DFT results

crystal, system, functional, remark, result
NH3* on Ru(0001) with C5H5 preadsorbed at 1.3 nm⁻², 1.59 nm² surface supercell, rev-vdW-DF2, -, net charge of the adsorbed species by Bader analysis 0.11 e; adsorbate-induced work function change -0.41 eV; highest harmonic vibrational frequency of the adsorbate 3425 cm^-1
CH3 on CH3-precovered Mo(110) (precoverage 5.3 nm⁻²), 1.12 nm² surface supercell, rev-vdW-DF2, -, net charge of the adsorbed species by Bader analysis -0.55 e; adsorbate-induced work function change 0.06 eV; highest harmonic vibrational frequency of the adsorbate 2838 cm^-1
Al(N(CH3)3) adsorbed on Rh(111) precovered with 11.9 AlF per nm², 1.01 nm² surface supercell, rev-vdW-DF2, "the layer rearranges into a higher form than its reference, and a lower one may exist; the search may have missed a lower arrangement of the layer", net charge of the adsorbed species by Bader analysis 1.16 e; adsorbate-induced work function change -0.52 eV; highest harmonic vibrational frequency of the adsorbate 3114 cm^-1
Si(CH3)(CHCH2) adsorbed on Cu(111), -, rev-vdW-DF2, -, net charge of the adsorbed species by Bader analysis 0.17 e; work function shift on adsorption at 1 adsorbate per 0.9 nm² -0.78 eV; highest harmonic vibrational frequency of the adsorbate 3078 cm^-1